Q: What does AM05 give for an antimony-on-silicon substitution in BaCaCu$_{2}$Si$_{2}$ [No. 164] (1-in-8 replacement) (remark: doubtful)?
A: The mean density of states in a window of roughly ±0.4 eV centred on E$_{F}$ is 0.561 states/eV per atom.

Task: estimate the HSEsol result for TiMo$_{7}$N$_{8}$ [No. 187].
Answer: mean density of states in a window of roughly ±0.4 eV centred on E$_{F}$ 0.302 states/eV per atom

Task: estimate the PBEsol result for a neutral Pd vacancy (site 1 of 5) in Mn3Pd12Sb [P4/mmm] (32-atom cell).
Answer: mean density of states in a window of roughly ±0.4 eV centred on E$_{F}$ 0.816 states/eV per atom, spin polarisation of the electronic states near the Fermi level 12.69 %, total spin moment per cell 26.97 μB and largest on-site spin moment 3.994 μB

Q: What does vdW-DF2 give for Mg$_{6}$RhIn$_{2}$ [No. 157] (remark: doubtful)?
A: The mean density of states in a window of roughly ±0.4 eV centred on E$_{F}$ is 0.383 states/eV per atom.

Q: What does OFR2 give for a neutral hafnium-on-gallium antisite in Heusler HfCo$_{2}$Ga (supercell size: 32 atoms)?
A: The mean density of states in a window of roughly ±0.4 eV centred on E$_{F}$ is 0.387 states/eV per atom, the spin polarisation of the electronic states near the Fermi level is 72.72 %, the total spin moment per cell is 9 μB and the largest on-site spin moment is 0.718 μB.

Q: What does rev-vdW-DF2 give for Ag substituting for Au in AuNiSb [F-43m] (1 in 8)?
A: The mean density of states in a window of roughly ±0.4 eV centred on E$_{F}$ is 0.561 states/eV per atom.

Task: estimate the HSE03 result for Hf2V3Rh [R-3m].
Answer: mean density of states in a window of roughly ±0.4 eV centred on E$_{F}$ 0.578 states/eV per atom

Q: What does r2SCAN give for Sc4RuPd3 [P4/mmm]?
A: The mean density of states in a window of roughly ±0.4 eV centred on E$_{F}$ is 0.500 states/eV per atom.

Task: estimate the PBEsol result for a bismuth-on-tin substitution (site 2 of 2) in CdSn$_{3}$Se$_{4}$ [No. 123] (1-in-12 replacement).
Answer: mean density of states in a window of roughly ±0.4 eV centred on E$_{F}$ 0.186 states/eV per atom

Task: estimate the r2SCAN+SOC result for a scandium-on-indium substitution (6-fold site) in In$_{5}$Se$_{8}$ [No. 119] (1-in-10 replacement) (remark: doubtful: the average over energy may be far from the value at the Fermi level itself, and can even change the other way).
Answer: mean density of states in a window of roughly ±0.4 eV centred on E$_{F}$ 0.617 states/eV per atom

Task: estimate the vdW-DF3-opt2 result for TaMo$_{4}$N$_{5}$ [No. 38].
Answer: mean density of states in a window of roughly ±0.4 eV centred on E$_{F}$ 0.504 states/eV per atom

Task: estimate the HSE06 result for a germanium-on-iridium substitution in NbIr [No. 123] (1-in-16 replacement).
Answer: mean density of states in a window of roughly ±0.4 eV centred on E$_{F}$ 0.576 states/eV per atom

Task: estimate the HSE06 result for a neutral vacancy on the silver sublattice in CaAg$_{2}$ [No. 74] (supercell size: 24 atoms).
Answer: mean density of states in a window of roughly ±0.4 eV centred on E$_{F}$ 0.368 states/eV per atom

Task: estimate the HSE06 result for a neutral vacancy on the molybdenum sublattice (site 1 of 2) in NbMo$_{5}$Pt$_{2}$ [No. 115] (supercell size: 32 atoms).
Answer: mean density of states in a window of roughly ±0.4 eV centred on E$_{F}$ 0.802 states/eV per atom

Task: estimate the HSE06 result for a tantalum-on-vanadium substitution in A15 V$_{3}$Pt [No. 223] (1-in-24 replacement).
Answer: mean density of states in a window of roughly ±0.4 eV centred on E$_{F}$ 0.776 states/eV per atom

Q: What does LDA give for δ′-dititanium nitride?
A: The mean density of states in a window of roughly ±0.4 eV centred on E$_{F}$ is 0.486 states/eV per atom.